Calculated properties

Formula & Space group & System & Theory & Remark & Result \\
\hline
Hg$_{3}$MgSSe$_{2}$Te & Cm, No. 8 & (100) in-plane biaxial strain of -1.2% & DFT-PBEsol & doubtful: the gap is so narrow that the bands may be crossed or inverted & calculated E$_{g}$^dir 0.030 eV \\
Ag$_{2}$InTi & Fm-3m, No. 225 & - & DFT-HSE06 & doubtful: it includes the strain energy of another functional's geometry & ΔE$_{f}$ 0.02 eV/atom \\
ReFe2In & Fm-3m & - & SevenNet-0 (machine-learned potential) & - & ΔE$_{f}$ 0.33 eV/atom \\
BI$_{3}$ (boron triiodide) & P6$_{3}$/m, No. 176 & under an applied pressure of 8 GPa & vdW-DF-C09 & without LO-TO splitting & highest phonon wavenumber at q = 0 (without LO–TO splitting) 715 1/cm \\